According to r2SCAN+rVV10, BaMnCuAsTe (103) [P4/nmm, no. 129] has an E_surf of 0.60 J m-2.
According to r2SCAN+U, the (010) surface of tephroite (Mn2SiO4) has an E_surf of 0.84 J m-2.
According to r2SCAN meta-GGA, Ca3TbAlTi3O12 (12-2) [Pc, no. 7] has an E_surf of 1.40 J m-2.
At the r2SCAN meta-GGA level, NaIn3 (102) [Pnma, no. 62] shows an E_surf of 0.41 J m-2.
At the r2SCAN meta-GGA level, the (110) surface of BeH(BH4) [I212121, no. 24] shows an E_surf of 0.19 J m-2.
At the r2SCAN+rVV10 level, the (110) surface of LiOH·H2O [C2/m] shows an E_surf of 0.40 J m-2.
At the r2SCAN meta-GGA level, MnPdZn (102) [P4/mmm, no. 123] shows an E_surf of 1.64 J m-2.
At the r2SCAN meta-GGA level, VCrMn4Co6B6 (211) [Pmm2, no. 25] shows an E_surf of 3.01 J m-2.